DFT results

crystal; symmetry; case; theory; remark; result
silylation channel of the gas-phase Hf(CH3O)4 + SiH4 reaction leading to Hf(CH3O)3(SiH3) + CH3OH; -; -; transition-state theory with Eckart tunneling on PBE0-D3(BJ)//ωB97X-D3(BJ); not checked against measurements; "base-10 logarithm of the limiting high-pressure rate constant k_∞ in cm³ molecule⁻¹ s⁻¹ at 100 °C -31.0; base-10 logarithm of the limiting high-pressure rate constant k_∞ in cm³ molecule⁻¹ s⁻¹ at 200 °C -26.9; base-10 logarithm of the limiting high-pressure rate constant k_∞ in cm³ molecule⁻¹ s⁻¹ at 300 °C -24.2; base-10 logarithm of the limiting high-pressure rate constant k_∞ in cm³ molecule⁻¹ s⁻¹ at 400 °C -22.3"
cubic carbon (C); Fd-3m; interstitial Ar diffusion, path: the lowest for long-range travel, charge 0; r2SCAN meta-GGA; -; migration barrier E_m 2.55 eV
CsCl-type InY; -; structure optimized with r2SCAN; HSE06 hybrid DFT; -; ρ₀λ product (constant mean free path approximation) 21.2 ×10⁻¹⁶ Ω m²
gas-phase reaction [AlH2(OtBu)]2 → 2 AlH2(OtBu); -; -; r2SCAN-D4//PBE0-D3(BJ); not checked against measurements; Δ_dissH(298 K) 264.4 kJ/mol
gaseous ZnEt(iPr); -; name: ethyl(isopropyl)zinc; binary-encounter-Bethe (BEB) theory on Hartree-Fock orbitals with an ωB97M-V threshold; not checked against measurements; "k_iz (Maxwellian, T_e = 2 eV) 5e-16 m³/s; k_iz (Maxwellian, T_e = 3 eV) 3.6e-15 m³/s; k_iz (Maxwellian, T_e = 5 eV) 2.2e-14 m³/s; k_iz (Maxwellian, T_e = 10 eV) 1.2e-13 m³/s"
gas-phase reaction Ti(C5Me5)(OMe)3 → Ti(C5Me5)H(OMe)2 + HCHO; -; -; PBE0-D3(BJ); -; "imaginary frequency of the transition state (absolute value) 248 cm^-1; C-H distance of the breaking bond at the TS 1.491 angstrom; Ti-O distance of the breaking bond at the TS 3.038 angstrom; length of the incipient Ti-H bond at the first-order saddle point 1.770 angstrom"
bare Rh(111); -; "C atom (in C6H18HfN3; bonded to 3 H and N; C-N 1.47 Å; one of 5 alike) of the adsorbed product of the step Hf(NMe2)4 → Hf(NMe2)3* + NMe2*, coverage 1.01 per nm²"; PBEsol ΔSCF on r2SCAN+rVV10 geometries; "its lab check passed, but had no case like this; the product may have lower forms"; C 1s binding energy (referenced to the Fermi level, calibrated to one measured line) 285.24 eV
adsorbed CoI2 on Al/Co-terminated CoAl(110); -; -; RPBE//rev-vdW-DF2; the same calculation in rev-vdW-DF2 missed its lab check on binding energies; "harmonic Gibbs free energy of adsorption at 10 Pa and 200 °C -1.21 eV; harmonic Gibbs free energy of adsorption at 10 Pa and 300 °C -0.93 eV; harmonic Gibbs free energy of adsorption at 10 Pa and 400 °C -0.65 eV"